Simulation summary

1. a free-standing (010) film of 6 cation layers cut from polar orthorhombic (Pca21) Hf0.5Zr0.5O2, polar axis c, Hf and Zr in alternate planes, at -3% biaxial strain, bare: r2SCAN+rVV10 (remark: not checked against measurements; it may have no barrier to the lower form; only metastable) polar displacement in the film's middle as a share of the bulk's (along the bulk's direction) 80 %, polar displacement of the cations relative to the anions in the film's middle (out-of-plane magnitude) 0.004 Å
2. (0001) slab in vacuum with 6 cation layers cleaved from bulk wurtzite GaN (space group P6_3mc), OH⁻/H⁺ adsorbed on the positive/negative polar surface, 1 of each per 2×2 supercell of area 35 Å²: r2SCAN+rVV10 (remark: not checked against measurements; without spin, though a triplet is lower in r2SCAN+rVV10; it may have no barrier to the lower form; only metastable) polar displacement in the film's middle as a share of the bulk's (along the bulk's direction) 91 %, polar displacement of the cations relative to the anions in the film's middle (in-plane magnitude) 0.000 Å, polar displacement of the cations relative to the anions in the film's middle (toward the positive face) 0.582 Å